First-principles data

Calculations on paraelectric antimony sulfoiodide with r2SCAN0 yield a clamped-ion dielectric permittivity ε(∞) of 7.39. As measured, SbSI (phase not stated) has an electronic permittivity of 10 (along c, 295 K).